Calculated properties

At the r²SCAN level, Al substituting for Fe in MnFeSi (P-62m) (11.1% Al) shows a unit cell dimension a of 6.399 angstrom, a lattice parameter c of 3.101 angstrom, a doped-site bond distance d_avg, averaged over the 4 nearest neighbours of 2.484 angstrom and a per-atom volume change ΔV/V0 of 0.878 %.

At the GGA-PBEsol level, AuNiSn₂ (Pmmn) shows an electronic DOS in a window of about ±0.2 eV centered on the Fermi energy of 0.421 states/eV per atom.

According to GW (G₀W₀@r²SCAN), neutral antisite Cd on the Mg sublattice in Cd₂MgO₄Sn (Amm2) (32-atom cell) (remark: doubtful: a label or description may not fit the structure that was computed) has a calculated largest gap near EF of 1.332 eV.

At the HISS level, the (11-20) surface of InNiO3 (R3c) (7.8 Å film) (remark: doubtful: it includes the strain energy of another functional's geometry) shows a specific surface energy of 1.0 J m-2.

At the HSE level, a neutral Cu vacancy in Cu₄Nb₄Si₄Ta (I4/m) (26-atom cell) shows an electronic DOS in a window of about ±0.4 eV centered on the Fermi energy of 0.269 states/eV per atom.

According to GGA-PBEsol, the (11-20) surface of SrRh2O6 (P-31m) (7.8 Å film) (remark: doubtful: so small a gap may close between the k-points) has a calculated bandgap energy of 0.0 eV.

According to r²SCAN, a Ba atom occupying a Sr lattice site in KNb₃O₉Sr₂ (P-3m1) (1 in 4) has an electronic DOS in a window of about ±0.4 eV centered on the Fermi energy of 0.208 states/eV per atom.

At the SG4 level, the Ag₄Au₅Zn₄(110) surface (I4/m) (21.3 Å film) shows an electronic DOS in a window of about ±0.2 eV centered on the Fermi energy of 0.290 states/eV per atom.

At the HSE level, the Au₃CuPd₂Sn₆(110) surface (C2/m) (8.2 Å film) shows an electronic DOS in a window of about ±0.2 eV centered on the Fermi energy of 0.408 states/eV per atom.

At the MS1 level, a sheet of INU (P4/nmm) (1 layer) shows a largest local magnetic moment (spin contribution) of 1.986 Bohr magnetons.

According to r²SCAN+rVV10, Pb₂Se₃Sn₂Te (Cm) has an electron effective mass m* of 0.22 m_0.

At the r²SCAN level, the AlPd(110) surface (P2₁3) (13.7 Å film) shows a WF of 4.6 eV.

According to r²SCAN, a Si atom occupying an Al lattice site in Al₂Bi₂O₇Sr (R32) (1 in 8) (remark: doubtful) has a total magnetization of the cell of 1 Bohr magnetons.

According to PET-OMAD-S (machine-learned potential), Ge₃Ta₄V (I4/mcm) has a formation energy per atom of -0.4 eV per atom.

At the HSE level, an Ir atom occupying a Co lattice site in CoNb₃ (Pm-3n) (1 in 8) shows an electronic DOS in a window of about ±0.4 eV centered on the Fermi energy of 0.571 states/eV per atom.

According to SG4, In substituting for Al in Al2CS (P-4m2) (1 in 16) has an energy of substitution of 1.6 eV.

According to r²SCAN, GaRhTiV (F-43m) has a largest local magnetic moment (spin contribution) of 2.423 Bohr magnetons.

According to GGA-PBEsol, In substituting for Cu in Sr2CuSi2O7 (P-421m) (1 in 4) has a total magnetization of the cell of 2 Bohr magnetons and a largest local magnetic moment (spin contribution) of 0.517 Bohr magnetons.

At the HSE level, a substitutional Ta dopant in W (1 in 32) (remark: doubtful: it includes the strain energy of another functional's geometry) shows an energy of substitution of -0.6 eV.

At the HISS level, neutral antisite Sn on the Ni sublattice in NiSn₂ (Fm-3m) (24-atom cell) (remark: doubtful) shows an electronic DOS in a window of about ±0.4 eV centered on the Fermi energy of 0.378 states/eV per atom.

According to MACE-MPA-0 (machine-learned potential), a Br atom occupying a Se lattice site (4-fold site) in AlSe₈W₄ (F-43m) (1 in 16) has an energy of substitution of 0.9 eV.

At the BEEF-vdW level, CdHgO₃Zn (C2/m) shows a formation energy per atom of -0.9 eV per atom.

At the HSE level, the NNi₆Pd₂(111) surface (Fm-3m) (8.4 Å film) shows an electronic DOS in a window of about ±0.2 eV centered on the Fermi energy of 0.632 states/eV per atom.

At the GGA-PBEsol level, a Ti atom occupying an Y lattice site (site 3 of 3) in MgY₂Zn₃ (P-3m1) (1 in 12) shows an electronic DOS in a window of about ±0.4 eV centered on the Fermi energy of 0.532 states/eV per atom.

At the r²SCAN level, the (101) surface of Cs2RuO2Cl4 (I4/mmm) (11.6 Å film) shows a calculated bandgap energy of 1.7 eV.

At the HSE level, Ag substituting for Ir (site 2 of 3) in WIr2Rh (Amm2) (1 in 16) shows an electronic DOS in a window of about ±0.4 eV centered on the Fermi energy of 0.464 states/eV per atom.

According to RS-DDH, tialite (Al₂O₅Ti) has a calculated largest gap near EF of 5.681 eV and a calculated HOMO-LUMO gap of 5.681 eV.

According to r²SCAN+rVV10, a neutral S vacancy (site 4 of 6) in S₆Se₂Sn₃Ti (P3m1) (36-atom cell) has a total magnetization of the cell of 1.96 Bohr magnetons and a largest local magnetic moment (spin contribution) of 0.529 Bohr magnetons.

According to r²SCAN, a neutral N vacancy (next to 3 Hf and 3 Zr) in HfMoN₃Zr (P-6m2) (48-atom cell, from the pure elements) has a defect formation energy of 3.6 eV.

According to r²SCAN, a neutral K vacancy (9-fold site) in IrK₃LiO₄ (C2/c) (36-atom cell, from the pure elements) has a defect formation energy of 2.5 eV.

According to r²SCAN+SOC, B₆Y (Pm-3m) has a calculated bandgap energy of 0.0 eV.

At the r²SCAN level, a (10-10) film of Al₃NiTi₂ (about 9 Å thick (on the ordered crystal's own axes), with Cu for the outermost Al) shows an electronic DOS in a window of about ±0.2 eV centered on the Fermi energy of 0.671 states/eV per atom, a spin polarisation near the Fermi level of 2.31 % and a largest local magnetic moment (spin contribution) of 0.960 Bohr magnetons.